First-principles data

low-density non-crystalline InGaZnO4 (mass density 5.53 g/cm³), O atom (neighbours Ga at 1.82 Å (which has 4 O), Ga at 1.89 Å (4 O), Zn at 1.97 Å (4 O)), non-defective cell, melt-quench realization 7, spectrum broadened by 1 eV, photon energies calibrated using the experimental ZnO peak by LAK with a full core hole on r2SCAN geometries (remark: not checked against measurements; a learned potential made the glass) → height of the only peak in the O K-edge absorption cross-section 1.64 Mb
amorphous In-Ga-O with In:Ga = 1:2, O atom (neighbours Ga at 1.78 Å (which has 4 O), Ga at 1.79 Å (4 O); 3.12 Å from the defect) at an O vacancy (charge +2; the missing O was bonded to 2 In and 1 Ga; nearest metals In at 2.2 Å, In at 2.3 Å, Ga at 2.8 Å, Ga at 3.3 Å and Ga at 3.5 Å), broadened by 1 eV, energy scale aligned to the experimental peak of ZnO by r2SCAN with half a core hole (remark: not checked against measurements; a learned potential made the glass; includes a lasting rearrangement of the glass) → O K-edge XANES peak height (absolute cross section, peak 1 of 3) 1.18 Mb, O K-edge absorption cross section at the 2nd of 3 peaks 0.96 Mb, O K-edge absorption cross section at the 3rd of 3 peaks 0.50 Mb